Simulation summary

a-HfO$_2$ (6.7 OH/nm²), reaction O-H* + GaMe3 → O-GaMe2* + CH4 (GaMe3 = trimethylgallium) at a full inhibitor layer of aniline (bound by aniline + OH* → C6H6N* + H2O; 4.2 per nm²), less one molecule per cell,, cell footprint 1.19 nm² by r2SCAN+rVV10 (remark: one patch of a glass that a learned potential made) → Bader charge of the reacting H atom at the transition state 0.45 e, Bader charge of the reacting Ga atom at the transition state 1.43 e, Bader charge of the reacting C atom at the transition state -0.47 e